First-principles data

HSE gives the oxygen–oxygen complex (O_{i}–O_{i}) in cubic Y2O3 (charge -1, spin 1/2, about C1 symmetry, nucleus: Y with 7 O at 2.23 to 2.37 Å, 2.26 Å from the atom with the most spin) (remark: this charge is never the stable one; the isotropic part lacks core polarization) a smallest-magnitude principal value of the ⁸⁹Y hyperfine tensor of 7.76 MHz, an intermediate-magnitude principal value of the ⁸⁹Y hyperfine tensor of 8.93 MHz and a ⁸⁹Y principal hyperfine coupling constant (largest in magnitude) of 9.49 MHz.